{"formula": "hydroxyl-covered α-Al2O3(0001) surface bearing 15.3 bridging OH groups nm⁻²", "case": "reaction O-H* + Ta(NtBu)(NEt2)3 → O-Ta(NtBu)(NEt2)2* + HNEt2 (first ligand exchange), lateral cell area of 1.37 nm²", "xc": "r2SCAN+rVV10", "remark": "not checked against measurements", "energy of adsorption before reaction, with negative values for bound states [eV]": -1.26, "net reaction energy including product desorption, from separated reactants to separated products [eV]": -0.89, "ΔE_rxn from the separated reactants to the separated products, at the most favourable site found [eV]": -1.86, "reaction energy from separated reactants to adsorbed products, before desorption [eV]": -0.29}